Simulation summary

When diamond (C) (biaxial ε_∥ = +1%, (001) plane) is calculated with Tersoff (force field), the strain energy is 4.102 meV atom⁻¹ and the average in-plane stress (σ_xx + σ_yy)/2 (tensile > 0) is 11.38 GPa.